First-principles data

Compound  System  Method  Remark  Zinc-67 quadrupolar coupling C_Q [MHz]  Electric-field-gradient (EFG) asymmetry η
amorphous InGaZnO4 (a-InGaZnO4)  Zn atom (bonded to 4 O; 2.07 Å from the defect) at an O vacancy (charge +2; the missing O was bonded to 1 Ga and 3 Zn; nearest metals Zn at 2.1 Å, Zn at 2.1 Å, Ga at 2.1 Å, Zn at 2.3 Å and Ga at 3.1 Å)  r2SCAN meta-GGA  such values missed their lab check; a learned potential made the glass; the sign means little, as η is near 1  -22.6  0.95